Calculated properties

diamond cubic Si (Fd-3m), S on Si's site next to interstitial F, charge 0, spin 1/2, about Cs symmetry, nucleus: Si with 4 Si at 2.36 to 2.37 Å, 5.88 Å from the atom with the most spin, mean of 2 alike / r2SCAN on HSE06 geometries (remark: probably depends on the cell's size; sensitive to the k-mesh) / spin density integrated over the atom's Voronoi cell: 0.007 electrons
CHCHCHCHC(a) → CHCHCHC(a) + CH(a) on the platinum (111) surface / harmonic transition-state theory on RPBE//rev-vdW-DF2 / decadic logarithm of the forward rate coefficient in s⁻¹ at 200 °C: 1.2 / decadic logarithm of the forward rate coefficient in s⁻¹ at 300 °C: 3.3 / decadic logarithm of the forward rate coefficient in s⁻¹ at 400 °C: 4.9 / base-10 logarithm of the per-site reverse rate constant in s⁻¹ at 300 °C and unit coverages: 0.9
bare m-HfO2(001) surface, C atom (bonded to 2 H, C and Zn) of intact adsorbed ZnEt2, coverage = 0.95/nm2 / r2SCAN ΔSCF on r2SCAN+rVV10 geometries (remark: not checked against measurements; the surface is metastable, as it has a lower form) / C 1s binding energy shift referenced to C bonded to 2 H, C and Zn in gaseous diethylzinc: -0.31 eV / initial-state C 1s CLS relative to C bonded to 2 H, C and Zn in gas-phase DEZn: 0.94 eV / final-state (screening) part of the C 1s shift (relative to C bonded to 2 H, C and Zn in gaseous ZnEt2): -1.25 eV
amorphous In-Ga-Zn-O (In:Ga:Zn = 10:1:1), Ga atom (bonded to 4 O at 1.85 to 1.91 Å), defect-free quenched configuration #6 / DFT-r2SCAN (remark: such values missed their lab check; a learned potential made the glass) / ⁷¹Ga quadrupolar coupling constant C_Q: 18.0 MHz / η (EFG): 0.71